[DFT-LDA] NbZrSTe₃ (space group #156): mean density of states in a window of roughly ±0.2 eV centred on E_F = 0.688 states/eV per atom
[DFT-LDA] FePt₅ (space group #65): mean density of states in a window of roughly ±0.2 eV centred on E_F = 1.084 states/eV per atom, spin polarization ratio near the Fermi energy = -17.30 %, largest local magnetic moment (spin contribution) = 3.060 μB, MAE per atom (> 0 for easy axis) = -0.265 meV/atom, K_u = -2.918 MJ/m³, local orbital moment on the most magnetic species = 0.080 μB